Calculated properties

compound & symmetry & system & theory & remark & surface energy [J/m2] \\
\hline
cubic SnAuLu & F$\bar{4}$3m & (111) facet & r2SCAN+rVV10 & - & 1.54 \\
CsCu4Se3 & P4/mmm & (102) surface & GGA-PBE & - & 0.08 \\
monoclinic InTlCl$_6$ & C2 & (111) facet & r2SCAN+rVV10 & - & 0.22 \\
cubic ordered Ba$_{0.5}$Sr$_{0.5}$Pt$_2$ & F$\bar{4}$3m & (111) facet, different surface termination & GGA-PBE & - & 0.94 \\
BaMgSbH & P3m1 & (02-21) surface & r2SCAN+rVV10 & may be polar & 0.74 \\
cubic Pt$_7$Li & Fm$\bar{3}$m & (110) facet & GGA-PBE & - & 1.75 \\
L21 AlZrNi$_2$ & - & (100) facet, without spin polarization & r²SCAN & - & 2.29 \\
ScBe3AlC3 & R3m & (11-20) surface & r²SCAN & - & 2.32 \\
orthorhombic BaLiGe$_2$ & Pnma & (001) facet & GGA-PBE & - & 0.34 \\
NiAs-type BiRh & - & (10$\bar{1}$1) facet, different surface termination & GGA-PBE & - & 0.93 \\
tetragonal calcium nickel nitride & P4$_2$/mmc & (001) facet, without spin polarization & r2SCAN+rVV10 & - & 1.62 \\
Cs2Cd2O3 & C2/m & (110) surface & r2SCAN+rVV10 & - & 0.67 \\